When ZnBe$_3$Se$_4$ (space group Pmn2$_1$) is calculated with DD-r2SCANH with spin-orbit coupling, the lowest direct band-to-band transition energy minus band gap in DD-r2SCANH is 0.14 eV.